First-principles data

[rev-vdW-DF2] CCC(ads) → C2(ads) + C(ads) on Ru(0001) (remark: this method missed its lab check; only an estimate, as no saddle converged): barrier height from the adsorbed reactant to the transition state = 1.35 eV
[RPBE//rev-vdW-DF2] the reaction CH2CCH* → CH2C* + CH* on Ir(111): barrier height from the adsorbed reactant to the transition state = 0.81 eV
[r2SCAN+rVV10//rev-vdW-DF2] the reaction SiCl2* → SiCl* + Cl* on Si-terminated Mo3Si(110) (remark: the same calculation in rev-vdW-DF2 missed its lab check): barrier height from the adsorbed reactant to the transition state = 0.46 eV, TS energy vs. gas-phase reactant = -2.21 eV
[rev-vdW-DF2] CH₃CH₂CH₃* → CH₃CH₂CH₂* + H* on Mo(321) (remark: this method missed its lab check): barrier height from the adsorbed reactant to the transition state = 0.51 eV, TS energy vs. gas-phase reactant = -0.02 eV